Task: estimate the r2SCAN meta-GGA result for In3Hf2Sc (No. 123).
Answer: magnitude of the Sc spin magnetic moment with spin-orbit coupling 0.44 μ_B

Q: What does r2SCAN meta-GGA give for Ag7Te2S2 (No. 12)?
A: The Im ε_inter at ħω = 0.5 eV is 15, the Im ε_inter at ħω = 0.75 eV is 6.9, the Im ε_inter at ħω = 1 eV is 6.9, the Im ε_inter at ħω = 1.25 eV is 6.0, the Im ε_inter at ħω = 1.5 eV is 5.0 and the Im ε_inter at ħω = 2 eV is 5.6.